First-principles data

amorphous indium gallium zinc oxide with an atomic ratio of In:Ga:Zn = 10:1:1, In atom (neighbours O at 2.19, 2.20, 2.24, 2.24 and 2.24 Å; H at 1.85 Å; nearest metal In at 3.28 Å; 1.85 Å from the defect) at interstitial H (charge -1; as H on metal; nearest metals In at 1.9 Å, In at 2.3 Å, In at 2.9 Å, Ga at 3.1 Å and Ga at 3.4 Å) by DFT (r2SCAN) (remark: not checked against measurements; a learned potential made the glass; usually not the lowest form at this charge; without the cell's charged background, about 0.2 eV higher per unit of positive charge; with the core hole its sign may differ) → In 1s binding energy shift in the initial-state approximation, relative to the In mean in the pristine film 0.09 eV, initial-state chemical shift of the In 1s XPS binding energy from the same atom's defect-free value 0.15 eV
amorphous In-Ga oxide (In:Ga = 3:1), In atom (bonded to 5 O; 3.98 Å from the defect) at an O vacancy holding one H (charge +1; as H on metal; the missing O was bonded to 1 In and 2 Ga; nearest metals Ga at 2.1 Å, In at 2.3 Å, Ga at 2.7 Å, Ga at 3.3 Å and In at 3.5 Å) by DFT (r2SCAN) (remark: not checked against measurements; a learned potential made the glass; without the cell's charged background, about 0.2 eV higher per unit of positive charge; with the core hole its sign may differ) → In 1s binding energy shift in the initial-state approximation, relative to the In mean in the pristine film 0.06 eV, initial-state chemical shift of the In 1s XPS binding energy from the same atom's defect-free value 0.04 eV
amorphous-phase In2O3, In atom (bonded to 6 O; 3.52 Å from the defect) at an O vacancy holding two H (charge +2; as one H on metal and a hydroxyl; the missing O was bonded to 4 In; nearest metals In at 2.0 Å, In at 2.1 Å, In at 2.7 Å, In at 2.8 Å and In at 3.8 Å) by DFT (r2SCAN) (remark: not checked against measurements; a learned potential made the glass; without the cell's charged background, about 0.2 eV higher per unit of positive charge; with the core hole its sign may differ) → In 1s binding energy shift in the initial-state approximation, relative to the In mean in the pristine film -0.22 eV, initial-state chemical shift of the In 1s XPS binding energy from the same atom's defect-free value -0.04 eV
amorphous indium gallium zinc oxide with an atomic ratio of In:Ga:Zn = 5:1:3, In atom (bonded to 5 O; to 6 O without the defect; 3.37 Å from the defect) at an O vacancy holding two H (charge +2; as one H on metal and a hydroxyl; the missing O was bonded to 2 In and 1 Zn; nearest metals In at 2.0 Å, In at 2.1 Å, Zn at 2.3 Å, In at 3.2 Å and Zn at 3.3 Å) by DFT (r2SCAN) (remark: not checked against measurements; a learned potential made the glass; without the cell's charged background, about 0.2 eV higher per unit of positive charge; with the core hole its sign may differ) → In 1s binding energy shift in the initial-state approximation, relative to the In mean in the pristine film 0.28 eV, initial-state chemical shift of the In 1s XPS binding energy from the same atom's defect-free value -0.04 eV
amorphous indium gallium zinc oxide with an atomic ratio of In:Ga:Zn = 4:2:3, In atom (bonded to 6 O; to 4 O without the defect; 2.76 Å from the defect) at interstitial H (charge +1; as a hydroxyl; nearest metals Zn at 2.4 Å, Zn at 2.5 Å, Zn at 2.6 Å, In at 2.8 Å and In at 3.6 Å) by DFT (r2SCAN) (remark: not checked against measurements; a learned potential made the glass; includes a lasting rearrangement of the glass; without the cell's charged background, about 0.2 eV higher per unit of positive charge; with the core hole its sign may differ) → In 1s binding energy shift in the initial-state approximation, relative to the In mean in the pristine film 0.00 eV, initial-state chemical shift of the In 1s XPS binding energy from the same atom's defect-free value 0.01 eV
amorphous In-Ga-Zn oxide (In:Ga:Zn = 4:1:1), In atom (bonded to 6 O; 3.61 Å from the defect) at an O vacancy holding one H (charge +1; as H on metal; the missing O was bonded to 2 In, 1 Ga and 1 Zn; nearest metals In at 2.1 Å, Ga at 2.1 Å, In at 2.2 Å, Zn at 2.4 Å and Zn at 3.4 Å) by DFT (r2SCAN) (remark: not checked against measurements; a learned potential made the glass; without the cell's charged background, about 0.2 eV higher per unit of positive charge; with the core hole its sign may differ) → In 1s binding energy shift in the initial-state approximation, relative to the In mean in the pristine film 0.45 eV, initial-state chemical shift of the In 1s XPS binding energy from the same atom's defect-free value 0.30 eV
amorphous In-Ga-Zn oxide (In:Ga:Zn = 1:2:1), In atom (neighbours O at 2.14, 2.27, 2.28, 2.33 and 2.33 Å; H at 1.79 and 2.40 Å; nearest metal Ga at 3.05 Å; 1.79 Å from the defect) at an O vacancy holding two H (charge 0; as two H on metals; the missing O was bonded to 1 In, 2 Ga and 1 Zn; nearest metals Zn at 1.9 Å, Ga at 2.0 Å, In at 2.2 Å, Ga at 3.0 Å and Ga at 3.2 Å) by DFT (r2SCAN) (remark: not checked against measurements; a learned potential made the glass; includes a lasting rearrangement of the glass; with the core hole its sign may differ) → In 1s binding energy shift in the initial-state approximation, relative to the In mean in the pristine film 0.07 eV, initial-state chemical shift of the In 1s XPS binding energy from the same atom's defect-free value -0.22 eV
InGaZnO4 in a low-density amorphous state at 4.75 g/cm³, In atom (bonded to 4 O; 3.39 Å from the defect) at interstitial H (charge -1; as H on metal; nearest metals Zn at 1.7 Å, In at 1.8 Å, Zn at 2.9 Å, In at 3.2 Å and Ga at 3.3 Å) by DFT (r2SCAN) (remark: not checked against measurements; a learned potential made the glass; usually not the lowest form at this charge; without the cell's charged background, about 0.2 eV higher per unit of positive charge; with the core hole its sign may differ) → In 1s binding energy shift in the initial-state approximation, relative to the In mean in the pristine film -0.29 eV, initial-state chemical shift of the In 1s XPS binding energy from the same atom's defect-free value -0.21 eV